DFT results

crystal & symmetry & functional & remark & ω_max(Γ) [1/cm] \\
\hline
potassium sodium niobate & R3, no. 146 & r2SCAN+rVV10 & without LO-TO splitting & 927 \\
B2 K1 Nb1 O6 & Cc, no. 9 & r2SCAN & without LO-TO splitting & 1423 \\